Task: estimate the PBEsol result for a 2D sheet of ordered GeS₀.₅Se₀.₅ (+1% biaxial strain in its plane).
Answer: average nearest-neighbor distance ⟨dNN⟩ 2.440 Å, vertical distance between the top and bottom atoms 2.485 Å, shortest bond length from Se to its first coordination sphere 2.513 Å and distance from selenium to the furthest atom in its first coordination sphere 2.648 Å

Task: estimate the PBEsol result for trigonal ordered ZnS₀.₇₅Se₀.₂₅ (P3m1) (+2% uniaxial strain along [11-20], other dimensions held).
Answer: average nearest-neighbor distance ⟨dNN⟩ 2.343 Å, shortest bond length from Zn to its first coordination sphere 2.322 Å and distance from zinc to the furthest atom in its first coordination sphere 2.455 Å

Task: estimate the PBEsol result for trigonal ReRu₄Ir₃ (P3m1) (-3% biaxial strain in the (11-20) plane, other dimensions held).
Answer: average nearest-neighbor distance ⟨dNN⟩ 2.574 Å, shortest bond length from Ru to its first coordination sphere 2.526 Å and distance from ruthenium to the furthest atom in its first coordination sphere 2.712 Å

Q: What does PBEsol give for YZn2 (Fd-3m) (on the lattice of HfZn2)?
A: The average nearest-neighbor distance ⟨dNN⟩ is 2.704 Å and the ⟨dNN⟩ (Y site, 16-fold coordination) is 3.032 Å.